Computed values

MgPd₂Cu (space group Fm-3m) was studied in LDA, where its density of states within about 0.2 eV of the Fermi energy equals 0.181 states/eV per atom and its average electron speed at the Fermi level equals 9.525 10⁵ m/s.

Within PBEsol, the (100) surface of Pt₂NiCu₃ (space group C2/m) (11.7 Å film) is found to have a density of states within about 0.2 eV of the Fermi energy of 0.741 states/eV per atom.